DFT results

Boltzmann equation in r²SCAN+U gives Mo₂WO₆ in P4₂/mnm (remark: without scattering by spins) a r2SCAN+U anisotropy ratio (max/min) of the lattice thermal conductivity at 300 K of 1.12, a smallest principal value of the r2SCAN+U lattice thermal conductivity tensor at 300 K of 24.01 W/m·K and a directionally averaged κL at 300 K (BTE, r2SCAN+U) of 25.87 W/m·K. Boltzmann equation in r²SCAN+U predicts that SrCuPO₄F in P2₁2₁2₁ (remark: without scattering by spins) has a r2SCAN+U anisotropy ratio (max/min) of the lattice thermal conductivity at 300 K of 1.44, a smallest principal value of the r2SCAN+U lattice thermal conductivity tensor at 300 K of 0.97 W/m·K and a directionally averaged κL at 300 K (BTE, r2SCAN+U) of 1.18 W/m·K. Boltzmann equation in r²SCAN+U predicts that V₂(SO₄)₃ (vanadium(III) sulfate) in P2₁/c (remark: without scattering by spins) has a r2SCAN+U anisotropy ratio (max/min) of the lattice thermal conductivity at 300 K of 1.23. Boltzmann equation in r²SCAN+U gives BaCuAsO₄F in P2₁2₁2₁ (remark: without scattering by spins) a r2SCAN+U anisotropy ratio (max/min) of the lattice thermal conductivity at 300 K of 1.54, a smallest principal value of the r2SCAN+U lattice thermal conductivity tensor at 300 K of 1.05 W/m·K and a directionally averaged κL at 300 K (BTE, r2SCAN+U) of 1.41 W/m·K.